Calculated properties

harmonic transition-state theory on rev-vdW-DF2 predicts that the reaction CHC(O)CHC(CH)O* → CHC(O)CC(CH)O* + H* on Ir(100) (remark: this method missed its lab check on barriers; the barrier may be far too high, as the top wasn't joined to the reactant; no saddle, as the path falls straight to the products) has a log10 k_fwd (s⁻¹) at 200 °C of 9.4, a log10 k_fwd (s⁻¹) at 300 °C of 10.3, a log10 k_fwd (s⁻¹) at 400 °C of 10.9 and a log10 of the reverse rate coefficient in s⁻¹ per surface site at 300 °C, for unit coverages of the reacting species of 4.4.
harmonic transition-state theory on optB88-vdW//rev-vdW-DF2 gives Al(C₂H₅)₂* + CuI* -> Al(C₂H₅)₂I* + Cu* on Al/Cu-terminated θ CuAl₂ (101) (remark: the same calculation in rev-vdW-DF2 missed its lab check on barriers) a base-10 logarithm of the per-site forward rate constant in s⁻¹ at 200 °C and unit coverages of 11.0, a base-10 logarithm of the per-site forward rate constant in s⁻¹ at 300 °C and unit coverages of 11.1 and a base-10 logarithm of the per-site forward rate constant in s⁻¹ at 400 °C and unit coverages of 11.2.
harmonic transition-state theory on r²SCAN+rVV10//rev-vdW-DF2 predicts that the reaction MoCl5* + B* → MoCl4* + BCl* on Mo(321) precovered with 16.2 B per nm² (1.11 nm² cell) (remark: the same calculation in rev-vdW-DF2 missed its lab check on clean surfaces' barriers; it may split as it lands; the search may have missed a lower arrangement of the layer; may be too fast, as any rise to the separated fragments isn't counted) has a base-10 logarithm of the per-site forward rate constant in s⁻¹ at 200 °C and unit coverages of 5.9, a base-10 logarithm of the per-site forward rate constant in s⁻¹ at 300 °C and unit coverages of 7.2 and a base-10 logarithm of the per-site forward rate constant in s⁻¹ at 400 °C and unit coverages of 8.1.
harmonic transition-state theory on RPBE//rev-vdW-DF2 predicts that adsorbed HCOOH → adsorbed CHOH + adsorbed O on Ru(0001) bearing 1.9 adsorbed chd per nm² (1.59 nm² cell, chd: 1,3-cyclohexadiene) has a log10 k_fwd (s⁻¹) at 200 °C of 2.6, a log10 k_fwd (s⁻¹) at 300 °C of 4.3 and a log10 k_fwd (s⁻¹) at 400 °C of 5.5.